First-principles data

According to DFT (r2SCAN), SrMgCuSi2 (I-4m2) has a room-temperature resistivity of 12 micro-ohm cm.
At the DFT (r2SCAN) level, Ga1 O1 P1 S2 Se1 (P1, #1) shows a mean interatomic distance between selenium and its 2 nearest neighbouring atoms of 2.297 angstrom.